Calculated properties

D019 Ir3W, point defect Co_Ir, 1/18 substitution / r2SCAN / density of states within about 0.4 eV of the Fermi energy 0.572 states/eV per atom
AuScBaS3 (P21/m, #11), (0 1 0) surface, 9.8 Å slab / PBEsol / γ_surf 0.55 J/m2
Cd6S2Se3Te (P31m, #157), (10-10) surface, 19.3 Å slab / r2SCAN / CBM depth below vacuum 4.34 eV
TeS2 (tellurium disulfide) (C2, #5), freestanding sheet, 2 layers thick / LDA / theoretical energy gap 1.55 eV
LaCuAuGe2 (I-4m2), neutral La interstitial, 25-atom cell / PBEsol / density of states within about 0.4 eV of the Fermi energy 0.346 states/eV per atom
MoVGe4 (Cmme, #67) / LDA / formation energy -0.18 eV atom⁻¹
Mo3Ge2Si4 (I4/mmm) / HSE06 / C33 498.8 GPa / C44 206.3 GPa / Poisson's ratio (Voigt–Reuss–Hill average) 0.159
NpAsS (P4/nmm, #129) / LDA / density of states within about 0.4 eV of the Fermi energy 1.798 states/eV per atom / spin polarisation near the Fermi level 83.78 % / largest local magnetic moment (spin contribution) 3.187 μB
MgNd2Ni2 (P4/mbm), (100) surface, 3.7 Å film / PBEsol+SOC / γ_surf 1.10 J/m2
Ga2Co3Mn (Cmmm, #65) / r2SCAN (remark: doubtful) / bulk modulus K 168 GPa
AlTiLaGe2 (I-4m2, #119), neutral point defect Al_La, supercell of 25 atoms / rVV10 / density of states within about 0.4 eV of the Fermi energy 0.694 states/eV per atom
Zn2La5Te (I4/mcm, #140), neutral point defect Te_i, vs. pure elements, 32 atoms/cell / PET-OMat-S (machine-learned potential) / formation energy E_f -1.34 eV
AlB2 (aluminum diboride) (P6/mmm, #191), point defect Cr_Al, x_Cr = 6.25% / HSE06 / density of states within about 0.4 eV of the Fermi energy 0.102 states/eV per atom
Zn6AgPt5 (Cmmm, #65), (0 1 0) surface, 6.0 Å slab / vdW-DF2 (remark: doubtful) / WF 5.07 eV
Fe2KRbSe4 (C2, #5), point defect Sb_Se (5-fold site), 1/16 substitution / r²SCAN+rVV10 / substitutional energy 2.26 eV
Ga6AlAs4Sb3 (Cm), neutral Sb vacancy (site 3 of 3), 42-atom cell / HSE06 (remark: doubtful) / total magnetic moment per cell 1 μB
In2AuCa (Cmcm, #63), point defect Na_Ca, 1/8 substitution / r2SCAN (remark: doubtful) / substitutional energy 1.05 eV
In2RuMg (Cmcm, #63), (1 1 0) surface, 9.7 Å slab / rev-vdW-DF2 / density of states within about 0.2 eV of the Fermi energy 0.694 states/eV per atom
Rh4VMg3 (P4/mmm, #123), (1 1 0) surface, 10.8 Å slab / PBEsol / theoretical energy gap 0.00 eV
SrCa3Rh (P-1), neutral Rh vacancy, 30-atom cell / PBEsol / density of states within about 0.4 eV of the Fermi energy 0.775 states/eV per atom
Sn5S9Se (P3m1), In substituting for Sn (site 5 of 5), 1 in 15 / LDA (remark: doubtful: it includes the strain energy of another functional's geometry) / substitutional energy 0.61 eV
CuPd2Zr (I4/mmm, #139), (1 0 0) surface, 7.9 Å slab / HSE06 / theoretical energy gap 0.00 eV
Fe3CoNi8 (Cmmm), neutral Co-on-Fe antisite (next to 1 Co and 11 Ni), 24-atom cell / r2SCAN / avg. 1NN radial relaxation around the defect (+ outward, − inward) -0.010 Å / maximum host-atom displacement Δr_max 0.014 Å
Rh2MgSrGe2 (P4mm, #99), neutral point defect Rh_Mg, vs. pure elements, 24 atoms/cell / r2SCAN / formation energy E_f 0.71 eV
ZnCdS2 (Pmm2, #25), neutral point defect V_Zn (site 1 of 2), supercell of 24 atoms / TASK (remark: doubtful: the moment doesn't fit the electron count, so bands are partly filled on this k-mesh) / total magnetic moment per cell 1.556 μB / largest local magnetic moment (spin contribution) 0.267 μB
Cu3TiO4 (Cm, #8), (0 1 0) surface, 5.9 Å slab / HISS (remark: doubtful: it includes the strain energy of another functional's geometry) / γ_surf 0.45 J/m2
V2Mo2S3Se5 (Pm, #6), point defect Bi_V (site 2 of 2), 1/4 substitution / r²SCAN+D3(BJ) / a-axis lattice constant 5.876 Å / b lattice parameter 3.301 Å / lattice parameter c 12.62 Å / ⟨d_NN⟩ (dopant site, 6-fold coordination) 2.725 Å / volume change per atom 6.773 %
In2Ga2S3Se (Cm) / EV93 / m_h* (harmonic average over directions) 0.508 m_0
Li6NCl3 (P-3m1, #164), (11-20) surface, 7.2 Å slab / HSE06 / theoretical minimum vertical band gap 2.646 eV
MoSrF6 (Fm-3m, #225) / MACE-MPA-0 (machine-learned potential) / minimum optical phonon frequency ω_min at the Γ point (imaginary modes negative) 24.12 cm^-1
AgPtSr4 (P4/mmm, #123), point defect Cd_Ag, 1/4 substitution / r2SCAN / density of states within about 0.4 eV of the Fermi energy 0.718 states/eV per atom
Al3Ni3PtCo (P4mm, #99), neutral point defect V_Co, supercell of 32 atoms / BEEF-vdW / density of states within about 0.4 eV of the Fermi energy 0.710 states/eV per atom